Compound & Symmetry & Case & Functional & Remark & Peak relaxation-time-normalized power factor at 300 K [×10¹⁰ W/(m K² s)] & Peak relaxation-time-normalized power factor at 600 K [×10¹⁰ W/(m K² s)] & Peak relaxation-time-normalized power factor at 900 K [×10¹⁰ W/(m K² s)] \\
\hline
Ga2O3 & Pbcn & electrons & HSE06+SOC & - & 2.1 & 5.7 & 10 \\
mercury cadmium oxide (HgCdO2) & C2/m, monoclinic & conduction electrons & r2SCAN+SOC & The undoped crystal's own electrons and holes change the coefficient by 10 μV/K or more up to 10¹⁸ per cm³ at 900 K, and the second set's often at heavier doping and lower temperature too. Those values hang on the gap, and on giving electrons and holes the same relaxation time. r2SCAN usually makes a gap too narrow. HSE06 gives these bands a gap of 1.97 eV & 2.8 & 7.7 & 14 \\